DFT results

Task: estimate the HSE06 hybrid DFT result for a H interstitial (H_i) in monoclinic zirconium(IV) oxide in P21/c (q = +1).
Answer: minimum hydrogen–zirconium separation r_min 2.39 angstrom, radial force constant of the shortest H–Zr pair 2.5 eV/Å², H–O distance (4th nearest O atom) 2.44 angstrom and k_stretch(H–O) for the 4th nearest O -0.7 eV/Å²